Simulation summary

ordered Ga0.8Al0.2P0.4As0.6 (space group I-4m2) | AM05 | m_e*: 0.08 m0